Within r2SCAN ΔSCF on r2SCAN+rVV10 geometries, a surface Mo atom (bonded to 10 Mo, and to C of the adsorbate; level with the adsorbate-free surface's top heavy atom) beside intact adsorbed Ru(EtCp)2 on clean Mo(110) surface (coverage 0.89 per nm²) (remark: its lab check passed, but had no case like this; partly dissociated, with a bond stretched by over 18%) is found to have a core-level Mo 3d5/2 binding energy (from the Fermi level, calibrated to one measured line) of 227.70 eV, a core-level Mo 3d5/2 binding-energy shift (relative to the substrate's own line) of -0.19 eV, an initial-state part of the Mo 3d5/2 shift (relative to the substrate's own line) of -0.10 eV and a final-state (screening) part of the Mo 3d5/2 shift (relative to the substrate's own line) of -0.09 eV.